Simulation summary

compound & symmetry & theory & average DOS within approximately ±0.4 eV of the Fermi level [states/eV per atom] & formation energy referenced to the Pnma phases of SrMgSn and SrMgGa [meV per atom] \\
\hline
Sr2Mg2GaSn & Pmc21 & DFT-r2SCAN & 0.467 & 10.30 \\